GGA-PBEsol run on O2 Sc1 Y1 (R-3m), on the lattice of LaYO2 finished: lowest optical phonon frequency at Γ (imaginary shown as negative) = -214.0 cm^-1